{"compound": "Hf2Ta5 intermetallic", "space_group": "I4/mmm", "method": "MACE-MPA-0 (machine-learned potential)", "C44 [GPa]": 44.95, "Hill-averaged Poisson ratio": 0.402, "longitudinal wave velocity of the polycrystalline aggregate [km s⁻¹]": 3.530, "aggregate shear-wave velocity VS [km s⁻¹]": 1.432, "ΘD (elastic) [K]": 179.7}
{"compound": "ScSn2TaO6", "space_group": "P4/mmm", "method": "LAK", "remark": "doubtful: it includes the strain energy of another functional's geometry", "enthalpy of formation [eV/atom]": -2.47}
{"compound": "Sc5As4Se", "space_group": "Immm", "method": "r²SCAN", "mean atomic volume [Å³ per atom]": 20.6}
{"compound": "C3Cl3BrN2S3", "space_group": "P2_1/m", "method": "DFT-LDA", "remark": "doubtful", "directionally averaged hole effective mass (harmonic mean) [m_0]": 3.724}
{"compound": "Ir7RhNi2 intermetallic", "space_group": "P3m1", "method": "GGA-PBEsol", "mass per unit volume [g/cm³]": 19.38, "mean nearest-neighbour distance [Å]": 2.621, "a [Å]": 2.697, "unit cell dimension c [Å]": 21.29, "mean Ir-site bond distance (CN = 12) [Å]": 2.676}
{"compound": "ordered Al0.5Ga0.5N", "space_group": "P3m1", "method": "GGA-PBEsol", "mean atomic volume [Å³ per atom]": 8.8}
{"compound": "YTlB2O6", "space_group": "R-3", "method": "GGA-PBEsol", "mean atomic volume [Å³ per atom]": 11.6}
{"compound": "ordered PbS0.5Te0.5", "space_group": "P4/mmm", "method": "DFT-LDA", "remark": "doubtful: it includes the strain energy of another functional's geometry", "enthalpy of formation [eV/atom]": -0.40}